Computed values

SOCl<sub>2</sub> on the hydroxylated (-111) facet of monoclinic-phase HfO<sub>2</sub> bearing both terminal (2.3 nm⁻²) and bridging (2.3 nm⁻²) OH, molecular adsorption, coverage 0.76 nm⁻²
functional: r2SCAN+rVV10
remark: partly dissociated, with a bond stretched by over 18%; at best metastable, as a reacted form is lower in r2SCAN+rVV10
shortest Cl(adsorbate)-Hf(surface) bond length: 2.53 Å
shortest S(adsorbate)-O(surface) bond length: 1.61 Å
O-H(surf)···O hydrogen bond length (shortest, H···O): 1.72 Å
maximum adsorption-induced S–Cl bond length change: 0.460 Å
maximum adsorption-induced S–O bond length change: 0.009 Å